According to PBEsol, the (11-20) rhombohedral In2GaAl2As5 surface (R3m) (4.1 Å film) has a mean distance to the nearest neighbour of 2.447 Å, a distance between the film's outermost nuclei of 2.823 Å and a shortest distance between two atoms of 2.398 Å.

According to PET-OMAD-S (machine-learned potential), Ta4Nb2AsPC4 (Cm) has a transverse speed of sound in a polycrystal of 2.619 km/s and an elastic Debye temperature of 363.9 K.

According to vdW-DF-C09, the (11-20) hexagonal LaY surface (P-6m2) (5.3 Å film) has a density of states within about 0.2 eV of the Fermi level of 1.879 states/eV per atom.

At the PBE level, Pb3Se2Te (Immm) shows a calculated band gap of 0.44 eV.

According to PBEsol, an isolated sheet of hafnium diselenide (HfSe2) (under -0.8% of biaxial strain in its plane) has a lattice constant a of 3.678 Å and a height between the outermost atoms of 3.178 Å.

According to PBEsol, a W dopant on a Ta site in rhombohedral HfTaC2 (R-3m) (14.3% W) has a density of states within about 0.4 eV of the Fermi level of 0.278 states/eV per atom.

At the PBEsol level, Ag substituting for Hg (site 1 of 4) in Hg4Se3Te (P3m1) (1 in 16) shows a substitution energy of 0.37 eV.

According to PBE+D4, the (100) tetragonal Cd5S3Te2 surface (I-4m2) (4.4 Å film) (remark: doubtful: it includes the strain energy of another functional's geometry) has a surface energy of 0.39 J/m2.